First-principles data

Compound & Symmetry & System & Method & Remark & Ionization potential [eV] \\
\hline
Nb$_2$Pd$_3$S$_8$ & Pbam & (010) surface plane, S-terminated, with Pd and S beneath, from the bulk band edges & r2SCAN & - & 5.89 \\
Hf7ZrO16 & P1 & (001) surface, ending in 2 O over 2 O, 2 Hf, 2 Hf, 2 O, 2 O, 2 O, 2 O and 2 Hf, from the bulk band edges & r2SCAN & - & 7.92 \\
PtSnO$_4$ & I4$_1$md & (110) surface plane, terminated by 2 O, with PtSn beneath, from the bulk band edges & r2SCAN & - & 7.06 \\
C30H26Cu3N4O10 & P-1 & (01-1) surface, ending in H (out of CH) over H (out of CH2), half a plane of H, C, C (out of CH) and 2 H, from the bulk band edges & r2SCAN+rVV10 & - & 4.78 \\
hexagonal SrNiO3 & P63/mmc & (10-10) surface, ending in Sr over O, from the bulk band edges & HSE06 & - & 5.54 \\
magnesium cyanamide (MgCN$_2$) & R-3m & (11-20) surface plane, MgCN$_2$-terminated, with MgCN$_2$ beneath, from the bulk band edges & r2SCAN & - & 5.54 \\
2H-silver ferrite & P6$_3$/mmc & (10-10) surface plane, AgO$_2$-terminated, with 2 Fe beneath, from the bulk band edges & r2SCAN+U & - & 5.82 \\
Ba₂CoMoO₆ & Fm-3m, No. 225 & (1 1 0)-oriented surface, terminated by 2 O, with Ba₂CoMoO₂ beneath, from the bulk band edges & r2SCAN+U & - & 5.80 \\
CaLaCrWO$_6$ & Pc & (10-1) surface plane, terminated by a half layer of O, with 2 O, O, CaLaCrW, O and 2 O beneath, from the bulk band edges & HSE06 & - & 4.20 \\
Ag$_5$BiO$_4$ & P2$_1$/c & (10-1) surface plane, terminated by a half layer of Ag, with O, O, Ag$_2$Bi, Ag$_2$O$_4$, Ag$_2$Bi, O, O and 4 Ag beneath, from the bulk band edges & HSE06 & - & 5.40 \\
Mn1 O4 W1 & P2/c & (110) surface, outermost layer O, subsurface O, from the bulk band edges & r2SCAN+U & - & 7.34 \\
ScAsS$_3$ & Pnma & (103) surface plane, S-terminated, with As, S, 2 S, S, ScS and ScAs beneath, from the bulk band edges & HSE06 & - & 6.16 \\
Ba$_5$ZrN$_4$F$_2$ & Amm2 & (100) surface plane, BaF$_2$-terminated, with Ba$_2$N beneath, from the bulk band edges & HSE06 & The ionisation energy lies outside the usual range, so it may be wrong & 2.01 \\
Al$_3$O$_3$N & Pnma & (100) surface plane, terminated by a half layer of Al$_2$O$_2$, with AlON beneath, from the bulk band edges & r2SCAN & - & 5.94 \\
piemontite (Ca$_2$MnAl$_2$Si$_3$O$_{12}$(OH)) & - & (10-1) surface plane, terminated by a half layer of Al, with O beneath, from the bulk band edges & HSE06 & - & 7.08 \\
Ba$_2$Cu$_2$CoO$_2$S$_2$ & I4/mmm & (101) surface plane, terminated by a half layer of Ba, with O beneath, from the bulk band edges & HSE06 & - & 2.58 \\